SnGe3Te4 (Cm), neutral Te vacancy (site 1 of 3), 24-atom cell, from the pure elements by PET-MAD-S 1.6 (machine-learned potential) => defect formation enthalpy ΔH_f 1.76 eV
CuBiOTe (P4/nmm) by PBE+D3(BJ) (remark: doubtful) => mean density of states in a window of roughly ±0.2 eV centred on E_F 0.076 states/eV per atom
shandite-type Ni₃Sn₂S₂ (R-3m), substitutional Ti impurity at the Sn site (8-fold site), 1/8 substitution by DFT (PBEsol) => mean density of states in a window of roughly ±0.4 eV centred on E_F 0.569 states/eV per atom
hexagonal close-packed Ni(0001), t_film = 6.0 Å by r2SCAN meta-GGA => WF 4.91 eV [measured: Ni (Fm-3m): work function = 5.15 eV (clean metal electrode)]
Ge3Si (R-3m), neutral Ge vacancy (site 2 of 3), under +1% of biaxial strain in the (0001) plane ({111} on the underlying cubic axes), 32-atom cell, Ge-rich by PET-OMat-S (machine-learned potential) => defect formation enthalpy ΔH_f 2.45 eV
NiFe(11-20) (P-6m2), t_film = 3.7 Å by DFT (PBEsol) => mean density of states in a window of roughly ±0.2 eV centred on E_F 1.290 states/eV per atom, DOS spin polarization near E_F -77.36 %, highest spin moment of any atom 2.945 μB
CoCu₂ (I4/mmm) by DFT (PBE) => average volume per atom 11.6 A^3/atom
rock-salt ScN(001), t_film = 15.8 Å by DFT (PBE) => WF 3.58 eV
AlBN2 (P-4m2) by rev-vdW-DF2 => average volume per atom 8.2 A^3/atom
SnGeS4 (I41/a), sheet, 1 layer by r2SCAN+D3(BJ) => mean nearest-neighbour (NN) spacing 2.259 Å, separation of the outermost nuclei along the surface normal 2.925 Å, a 5.098 Å
SrCaSnPbO₆ (I-4) by DFT (PBEsol) (remark: doubtful: the cell and its end members may not have kept one structure) => mixing energy relative to SrCaSn₂O₆ and SrCaPb₂O₆ in the I-42m structure 4.962 meV atom⁻¹
ZrSiC₂ (R3m) by DFT-LDA => directional harmonic mean hole mass ⟨1/m_h*⟩⁻¹ 0.791 m_e